r2SCAN+rVV10 gives monoclinic AgBaSe₃Te (space group P2₁/m, #11) an Ag 4d contribution to N(EF) in states per eV per Ag atom of 0.015, a Ba 5d contribution to N(EF) in states per eV per Ba atom of 0.063, a Te 5s contribution to N(EF) in states per eV per Te atom of 0.006, a Te 5p contribution to N(EF) in states per eV per Te atom of 0.49 and a Se 4p contribution to N(EF) in states per eV per Se atom of 0.17.
r²SCAN predicts that Rb4NaMg3F12 (space group Im-3m) has a F 2p contribution to N(EF) in states per eV per F atom of 1.08.
r²SCAN gives tetragonal Cu₂Ge₂U (space group I4/mmm, #139) a U 6d contribution to N(EF) in states per eV per U atom of 0.31, a U 5f contribution to N(EF) in states per eV per U atom of 0.95, a Cu 3d contribution to N(EF) in states per eV per Cu atom of 0.066, a Ge 4s contribution to N(EF) in states per eV per Ge atom of 0.014 and a Ge 4p contribution to N(EF) in states per eV per Ge atom of 0.18.
r²SCAN predicts that orthorhombic Fe₂Sc₈Zn (space group Imm2, #44) has a Sc 3d contribution to N(EF) in states per eV per Sc atom of 0.56, a Fe 3d contribution to N(EF) in states per eV per Fe atom of 0.46 and a Zn 3d contribution to N(EF) in states per eV per Zn atom of 0.007.
r²SCAN predicts that cubic CoIr₃ (space group Pm3̄m, #221) has a Co 3d contribution to N(EF) in states per eV per Co atom of 0.87 and an Ir 5d contribution to N(EF) in states per eV per Ir atom of 0.83.
r²SCAN gives tetragonal InSr₈ (space group I4/mmm, #139) a Sr 4d contribution to N(EF) in states per eV per Sr atom of 0.61, an In 5s contribution to N(EF) in states per eV per In atom of 0.021 and an In 5p contribution to N(EF) in states per eV per In atom of 0.86.
r²SCAN gives tetragonal Al₅GaZn (space group P4/mmm, #123) a Zn 3d contribution to N(EF) in states per eV per Zn atom of 0.015, a Ga 4s contribution to N(EF) in states per eV per Ga atom of 0.11, a Ga 4p contribution to N(EF) in states per eV per Ga atom of 0.27 and an Al 3p contribution to N(EF) in states per eV per Al atom of 0.28.
r²SCAN gives orthorhombic Ni₅Sb₂Sr (space group Immm, #71) a Sr 4d contribution to N(EF) in states per eV per Sr atom of 0.33, a Ni 3d contribution to N(EF) in states per eV per Ni atom of 1.02, a Sb 5s contribution to N(EF) in states per eV per Sb atom of 0.043 and a Sb 5p contribution to N(EF) in states per eV per Sb atom of 0.47.